DFT results

Calculations on a surface Ga atom (bonded to 4 O; 2.5 Å below the surface's top heavy atom) of bare amorphous InGaZnO4 with PBEsol ΔSCF on r²SCAN+rVV10 geometries (remark: its lab check passed, but had no case like this; one small patch, and a learned potential made the glass) yield a gallium 2p3/2 core-electron binding energy shift (ΔCEBE) from the same level in the substrate of -0.25 eV.